First-principles data

r²SCAN predicts that monoclinic BeCu₂GeSe₃Te (Cm) has a volume of 21.6 Å³ per atom.

r²SCAN gives neutral antisite Ga on the Pt sublattice in rhombohedral GaPt₆Ba₂Ge (R3̄m) (pure-element reservoirs, 30-atom supercell) a formation energy of 0.48 eV.